Computed values

Mg₁₆Ge₇Si₈CN₃₂ (P1) by r2SCANh => mass density 3.75 g/cm3
TcP₃ (Pnma) by r2SCAN+rVV10 => magnetic moment 0.00 μB/atom